Q: What does harmonic transition-state theory on RPBE//rev-vdW-DF2 give for *SiH₃OCH₃ decomposition to *CH₃O + *SiH₃ over the Si-terminated (021) facet of ZrSi₂ (lattice constants c < a < b)?
A: The log10 of the reverse rate constant in s⁻¹ at 300 °C, per site at unit coverages is -1.0 and the log₁₀ of the surface reaction probability per collision from the gas phase at 300 °C is -8.1.